## Bi1 In1 O4 [P2/c, No. 13], F_{O} center (next to 2 Bi and 1 In), 1 in 16
GGA-PBEsol results
calculated widest band gap in the vicinity of the Fermi level: 1.419 eV
calculated energy of the lowest unoccupied state relative to the highest occupied state: 0.000 eV

## Eu1 Hg1 Pb1 [P63mc, No. 186], (10-10) surface, 12.9 Å film
HSEsol results
net magnetic moment μ: 2.40 μB per atom

## Ag2SnTiTe4 [Fmm2]
r2SCAN+D3(BJ) results
volume per atom: 32.7 Å³/atom

## SbGaSe2Te [Pm], sheet, 1 layer
v2-sregTM results
remark: doubtful
E_vac − E_VBM: 5.68 eV

## LiNbO3-type MgSnO3, (11-20) surface, 7.9 Å film
GGA-PBEsol results
calculated minimum direct energy gap: 1.183 eV

## Li2 O3 Zr1 [Cmmm, No. 65], (010) surface, 14.2 Å film
HSE results
mean nearest-neighbor separation: 2.002 angstrom
film thickness t from the outermost nuclear positions: 12.23 angstrom
shortest interatomic distance: 1.905 angstrom

## Ag3 O4 P1 [R3c, No. 161], Ge_{P} center, 1 in 8
r²SCAN results
unit cell dimension a: 8.520 angstrom
unit cell dimension c: 10.43 angstrom
average distance from the impurity site to the 4 nearest atoms: 1.765 angstrom
relative change in volume per atom: -0.009 %

## Ga5 Rh1 Zr3 [P31m, No. 157], V_{Ga}⁰ center (9-fold site), 27-atom cell, from the pure elements
HSE results
remark: doubtful: it includes the strain energy of another functional's geometry
formation enthalpy: 1.81 eV

## Fe1 K1 O6 Ti2 [C2/c, No. 15], S_{O} center (site 3 of 3), 1 in 24
r²SCAN results
remark: not the ground state
unit cell dimension a: 9.465 angstrom
length of lattice vector b: 11.58 angstrom
unit cell dimension c: 6.197 angstrom
average distance from the impurity site to the 2 nearest atoms: 2.267 angstrom
relative change in volume per atom: 3.378 %

## As2 Ga3 In1 Sb2 [Cm, No. 8], Sn_{As} center (next to 3 Ga and 1 In), 12.5% Sn
GGA-PBEsol results
calculated energy of the lowest unoccupied state relative to the highest occupied state: 0.000 eV

## Al1 Cr4 V1, (101) film, about 8 Å thick, with Fe for the outermost Cr
r²SCAN results
remark: doubtful
D(E) averaged from about 0.2 eV below to about 0.2 eV above E_F: 0.559 states/eV per atom
spin polarization P close to the Fermi level: 3.26 %
largest on-site spin moment: 3.001 Bohr magnetons

## Co3 Fe2 Pt4 [C2/m, No. 12], Mn_{Fe} center, 12.5% Mn
r²SCAN results
D(E) averaged from about 0.4 eV below to about 0.4 eV above E_F: 0.562 states/eV per atom
spin polarization P close to the Fermi level: -50.27 %
net magnetic moment of the simulation cell (spin only): 55.6 Bohr magnetons
largest on-site spin moment: 3.898 Bohr magnetons

## Ga1 Nb1 Zr1 [P4/nmm, No. 129]
PBEsol+DMFT results
largest long-lived d-shell local moment in the paramagnetic state: 0.127 Bohr magnetons
maximum equal-time d-shell moment: 1.738 Bohr magnetons

## MoNiB2 [Pnma], (001) surface, 8.9 Å film
GGA-PBEsol results
γ_surf: 2.44 J/m²

## Ca1 Ga4 O7 [C2/c, No. 15]
GW (G₀W₀@r2SCAN) results
calculated widest band gap in the vicinity of the Fermi level: 4.995 eV
calculated energy of the lowest unoccupied state relative to the highest occupied state: 4.995 eV

## Y8GaAl2 [P-1], neutral Al interstitial, 33-atom cell
BEEF-vdW results
D(E) averaged from about 0.4 eV below to about 0.4 eV above E_F: 1.035 states/eV per atom

## Pd3Se4 [C2/m], (001) surface, 11.1 Å film
r2SCAN+D3(BJ) results
WF: 5.42 eV

## Ba1 Ga1 Ge1 H1 [P3m1, No. 156], (11-20) surface, 4.3 Å film
MACE-MPA-0+D3(BJ) (machine-learned potential) results
γ_surf: 0.85 J/m²

## Co8 W1 [I4/mmm, No. 139], (001) surface, 5.2 Å film
HSEsol results
WF: 4.37 eV

## La1 N2 O1 Ta1 [P21/m, No. 11]
r2SCAN+D3(BJ)-ATM results
directional harmonic mean hole mass ⟨1/m_h*⟩⁻¹: 1.032 m0

## ScIr2Ga4 [R-3m], (0001) surface, 20.7 Å film
TASK results
WF: 4.02 eV

## Ge8 Nb1 Ti3 [C222, No. 21], Ge_{Ti}⁰ center (site 1 of 2), 24-atom cell, from the pure elements
PET-OMAD-S (machine-learned potential) results
formation enthalpy: 3.86 eV

## As2 La3 S1 [P-3m1, No. 164]
GGA-PBEsol results
elastic constant C33: 110.3 GPa
elastic constant C44: 62.93 GPa
isotropic Poisson ratio (VRH): 0.261
isotropic aggregate V_P: 4.700 km s⁻¹
v_t (polycrystal): 2.675 km s⁻¹
Debye temperature Θ_D from the average sound velocity: 294.4 K

## Au1 Cu3 [P63/mmc, No. 194], Co_{Cu} center, 1 in 18
BEEF-vdW results
remark: doubtful: it includes the strain energy of another functional's geometry
substitution energy E_sub: 0.66 eV